monoclinic BaAu2Bi2 (#11) by PET-OMat-S (machine-learned potential) -> mean atomic volume 29.8 Å3/atom
rhombohedral LaAuMn2 (#160) by PBEsol (remark: not the ground state) -> C12 2.72 GPa, C13 4.42 GPa, C33 52.49 GPa, C44 8.08 GPa, maximum local spin moment 3.388 μB, νH 0.231
tetragonal Cd2ZnSeTe2 (#119) by PET-MAD-S 1.6 (machine-learned potential) -> mean atomic volume 30.8 Å3/atom
Pd3CuNi2In6 (R-3), on the lattice of Pd3CuAu2In6 by SevenNet-l3i5 (machine-learned potential) (remark: without LO-TO splitting) -> highest Γ-point phonon frequency 170 cm^-1
CoAlSi (P21/m) by r2SCAN (remark: without LO-TO splitting) -> highest Γ-point phonon frequency 460 cm^-1
triclinic ordered AuAlSe1.5S0.5 (#1) by PBEsol (remark: doubtful) -> orientationally averaged electronic relative permittivity εr,∞ 10.48, long-wavelength refractive index n∞ averaged over polarisation directions 3.237
orthorhombic Cs3Au2Br (#71) by HSE06 -> E_form -0.83 eV per atom
orthorhombic ordered Ge0.5Si2.5C (#25), +3.6% uniaxial strain along [100], other dimensions held by AM05 -> theoretical band gap 0.00 eV
V2SnWS8 (Pmm2) by r2SCAN -> density of states N(E) averaged over approximately EF ± 0.4 eV 0.361 states/eV per atom, spin polarization ratio near the Fermi energy 12.56 %, maximum local spin moment 1.207 μB
monoclinic K6Hg3O (#12), at 1 GPa by HSE06 -> mean atomic volume 35.9 Å3/atom
trigonal MgCd2S3 (#156), -1% biaxial strain in the (0001) plane by HISS -> theoretical Eg (direct) 2.974 eV
monoclinic Sr2Ca4TeSe5 (#5) by evGW0@r2SCAN -> theoretical band gap 3.62 eV
NaLuBi2O6 (R3) by HISS -> theoretical band gap 2.12 eV
orthorhombic LaCuAlGa2 (#42) by PBEsol -> Al–neighbour distance averaged over the 4 closest atoms 2.581 Å
RbLi2InBr6 (R-3) by HLE16 (remark: doubtful) -> hole conductivity effective mass (directional harmonic mean) 2.185 m0
orthorhombic Cd2GaPN4 (#31) by LDA -> effective mass of electrons 0.24 m0